DFT results

Compound  System  Functional  Remark  Harmonic vibrational frequency (intensity-weighted average) [cm⁻¹]
α-cristobalite SiO2(101) slab bearing 4.9 NH2 per square nanometer of surface  band of the N-C stretch of CH2 bonded to C and N (mixed with the N-C stretch of CH3 bonded to N; 2 modes per cell) at the reacting site after the step N-H* + Hf(NEtMe)4 → N-Hf(NEtMe)3* + HNEtMe, 1.6 nm² cell  r2SCAN+rVV10  such values missed their lab check in r2SCAN+rVV10; one of several forms of this termination; the product may have lower forms  1173